Simulation summary

Compound	Space group	Case	Theory	Remark	Result
Y3Co2Al5	P4/mbm, no. 127	-	DFT-r2SCAN	-	energy by which the best altermagnetic configuration is favored over the best non-altermagnetic one 8.2 meV per magnetic atom
Cu2ZnOsO6	C2/c, no. 15	-	r2SCAN+U	-	EFG tensor eigenvalue Vzz for Os -20.8 ×10²¹ V/m²; ηQ(Os) 0.01; Os quadrupolar coupling magnitude 432 MHz; highest pure quadrupole resonance frequency of osmium 216 MHz
BaMg2IrGa	P4/mmm, no. 123	-	DFT-r2SCAN	-	formation enthalpy -0.5 eV/atom
TiCoNiSi	F-43m, no. 216	-	DFT-r2SCAN	With all its spins parallel, the crystal lies 52 meV per spin above this order in r2SCAN, which is far more than in the model. So its spins don't follow the model, and none of these values can be relied on	AFM ordering temperature (TN) 134 K; asymptotic Curie temperature 51 K; magnon band width 93 meV; maximum spin wave speed c_max 36 km/s
MnIrPt6	C2/m	-	DFT-r2SCAN	-	Ir quadrupolar coupling magnitude 58.1 MHz; highest pure quadrupole resonance frequency of iridium 30.4 MHz
HoTe(100) on a SiO2(001) [P41212] substrate	-	-	r2SCAN+rVV10	-	interface dipole Δ -1.28 eV
Ti4MoCo3	P4/mmm, no. 123	-	DFT-r2SCAN	-	rigidity modulus 73.0 GPa; modulus of elasticity 191 GPa; universal anisotropy index (5G_V/GR + KV/KR − 6) 0.05
CuGaTeSe	R3m, no. 160	-	r2SCAN+rVV10	-	phonon free energy at 200 K -5 meV atom⁻¹
Ba3Ca2Si2N6	C2/c, no. 15	Ba_{Ca}	r2SCAN with HSE06 band edges	-	Ec − ε(0/-1) 0.04 eV
Pnma Sr3SiO(100) on I-42d SiO2(100)	-	-	r2SCAN+rVV10	-	work of separation W_sep 1.79 J m-2; interface dipole Δ -1.16 eV
C13H9N4S3	P-1, no. 2	-	DFT-HSE06	-	calculated smallest direct band-gap energy Eg,dir 1.10 eV
Mn2Co2GeSi	Pmc21	-	r2SCAN + spin-orbit coupling	-	magnetocrystalline anisotropy constant 0.028 MJ/m³; MCA energy 0.0033 meV per magnetic atom
Si2ON2	Cmc21	Nb on Si's site	r2SCAN with HSE06 band edges	-	zero-phonon line for hole capture in charge state 0 3.31 eV
Ca2TiO4	Pnma, no. 62	Al_{Ti}, in the growth that favours it most	r2SCAN with HSE06 band edges	further charges may be stable	formation energy at the VBM for charge state 0 1.18 eV
MgCdO2	R3m, no. 160	Li_{Cd}, in the growth that favours it most	r2SCAN with HSE06 band edges	further charges may be stable	defect formation energy E^f for a mid-gap Fermi level 1.13 eV
SrCr2B6	Immm, no. 71	-	r2SCAN + spin-orbit coupling	-	orbital moment μL of Cr with magnetisation parallel to [3 −2 0] -0.009 μB